Ca2Pt7ZnP3 (space group I-4m2, #119), neutral platinum vacancy defect (site 1 of 4), 26-atom supercell by DFT-PBEsol → electronic density of states near the Fermi level (within about 0.4 eV) 0.352 states/eV per atom